First-principles data

[LAK on r2SCAN geometries] InGaZnO4 in a low-density amorphous state at 4.75 g/cm³, O atom (bonded to 2 In and 1 Ga at 1.84 to 2.10 Å), defect-free, quenched sample 8 (remark: such values missed their lab check; a learned potential made the glass): electric quadrupole coupling constant C_Q of the O-17 nucleus = 3.81 MHz